EuO₄SrTi (space group I4mm); r²SCAN; mean Sr Bader volume: 16.1 Å3; mean Eu Bader volume: 17.4 Å3; mean Ti Bader volume: 6.7 Å3; mean O Bader volume: 13.4 Å3
Pt₆RhW₂ (space group C2/m); r²SCAN; mean W Bader volume: 13.0 Å3; mean Rh Bader volume: 14.3 Å3; mean Pt Bader volume: 15.9 Å3
Rb10Au4O3 (space group I4/mmm); r²SCAN; mean Rb Bader volume: 29.9 Å3; mean Au Bader volume: 55.2 Å3; mean O Bader volume: 20.8 Å3
HoSn₆V₆ (space group P6/mmm); r²SCAN; mean Ho Bader volume: 16.3 Å3; mean V Bader volume: 13.0 Å3; mean Sn Bader volume: 24.1 Å3